First-principles data

HSE06 hybrid DFT gives vanadium on the Ti site in Ag3F7Ti [R3m] (substituted fraction x = 1/4) a theoretical energy of the lowest unoccupied state relative to the highest occupied state of 1.748 eV, a total spin magnetic moment of the cell of 1 μ_B and a maximum atom-resolved spin moment of 1.027 μ_B.

PBEsol+U predicts that AlAu6Ba2Mg [R-3m] has an average DOS within approximately ±0.4 eV of the Fermi level of 0.408 states/eV per atom.

DFT (PBEsol) predicts that a (11-20) slab of KSbZn [P-6m2] (slab thickness = 9.0 Å) has a surface energy σ of 0.48 J m-2.

r2SCAN+D3(BJ) gives a 2D sheet of Mo3ReS10Ta [Cm] (2-layer) a mean nearest-neighbour distance of 2.399 Å, an out-of-plane distance between the outermost atoms of 9.342 Å and an average interlayer spacing of 6.171 Å.

r2SCAN meta-GGA gives Ge substituting for Al in AgCuAl2S4 [I-42m] (1 in 8) an a-axis length of 5.345 Å, a lattice parameter c of 11.17 Å, an average of the 4 shortest interatomic distances from the doping site of 2.422 Å and a per-atom volume change ΔV/V0 of 1.233 %.

r2SCAN meta-GGA predicts that V_{Ga}^{×} (site 4 of 6) in Al2Ga6NP7 [Pm] (32-site supercell, all Δμ = 0 relative to the elemental phases) has a ΔEf of 4.83 eV.

r2SCAN meta-GGA gives V_{Si}^{×} (next to 1 Nb, 5 Si and 4 Ti) in HfNbSi6Ti [Cm] (36-site supercell) an average DOS within approximately ±0.4 eV of the Fermi level of 0.522 states/eV per atom.

MS-PBEl gives B4Ti3 [Immm] (remark: doubtful: it includes the strain energy of another functional's geometry) a formation energy from the elements of -0.94 eV per atom.

r2SCAN meta-GGA gives a (110) slab of AgCuHfIn [F-43m] (slab thickness = 11.5 Å) a mean nearest-neighbour distance of 2.750 Å, a film thickness t from the outermost nuclear positions of 10.23 Å and a minimum atomic pair distance r_min of 2.659 Å.

HSEsol gives a 2D sheet of HfO6SiSn2 [R3] (layer count 1) an electron affinity χ of 1.53 eV.

PBEsol+DMFT gives CoCs2FS2 [P-3m1] a theoretical band gap of 0.71 eV.

HSE06 hybrid DFT predicts that a (001) slab of Ag4Se5Sn [I4/m] (slab thickness = 8.2 Å) has an average DOS within approximately ±0.2 eV of the Fermi level of 0.467 states/eV per atom.

r2SCAN+rVV10 gives In_{Zn} (site 2 of 2) in BeTe2Zn [Cm] (substituted fraction x = 1/8) a total spin magnetic moment of the cell of 1 μ_B and a maximum atom-resolved spin moment of 0.223 μ_B.

SCAN+rVV10 gives a (0001) slab of Mo4Ta3 [R-3m] (slab thickness = 13.0 Å) (remark: doubtful: it includes the strain energy of another functional's geometry) a surface energy σ of 3.84 J m-2.

HSEsol gives a (11-20) thin film of Ni2Pt7 (parent-cubic {211} orientation, thickness of about 7 Å, with replacement of the outermost platinum by palladium) an average DOS within approximately ±0.2 eV of the Fermi level of 0.478 states/eV per atom, a degree of spin polarisation around EF of -40.45 % and a maximum atom-resolved spin moment of 1.475 μ_B.

DFT-LDA gives tungsten (W) an average DOS within approximately ±0.4 eV of the Fermi level of 0.491 states/eV per atom.

N12 gives the (100) surface of In4AlP4Sb [Imm2] (8.4 Å film) an electron affinity χ of 3.59 eV.

HLE17 predicts that ordered Cd2Zr0.5Ti0.5O4 [P222_1] has a median ħω of optical transitions of 6.621 eV.

r2SCAN meta-GGA gives Br_{Se} (site 3 of 4) in CsSe8Ti5 [C2/m] (substituted fraction x = 1/16) an a-axis length of 19.17 Å, a lattice parameter b of 3.662 Å, a lattice parameter c of 9.293 Å, an average of the 3 shortest interatomic distances from the doping site of 2.730 Å and a per-atom volume change ΔV/V0 of 0.871 %.

HSE06 hybrid DFT predicts that a (110) slab of ordered Hf0.2Zr0.8Zn [P4/mmm] (slab thickness = 7.0 Å) has an average DOS within approximately ±0.2 eV of the Fermi level of 0.648 states/eV per atom.

DFT (PBEsol) gives a neutral Co-on-Sn antisite (6-fold site) in CoAg2CuSn4 [P2/m] (32-atom cell, from the pure elements) a ΔEf of 2.14 eV.

MACE-MPA-0 (machine-learned potential) gives SrMgZn [P-6m2] a polycrystalline shear modulus in the Voigt-Reuss-Hill approximation of 15.46 GPa, a VRH Young's modulus of 38.54 GPa, an elastic stiffness constant C11 of 47.13 GPa, an elastic stiffness constant C12 of 19.04 GPa, an elastic stiffness constant C13 of 16.60 GPa and an elastic stiffness constant C33 of 33.32 GPa.

HSE06 hybrid DFT predicts that a (100) slab of HfNbO8Ti2 [Cmmm] (slab thickness = 9.9 Å) (remark: doubtful: it includes the strain energy of another functional's geometry) has a surface energy σ of 0.89 J m-2.

WC gives a (010) slab of AgInSeTe [Cc] (slab thickness = 8.8 Å) (remark: doubtful: it includes the strain energy of another functional's geometry) a surface energy σ of 0.34 J m-2.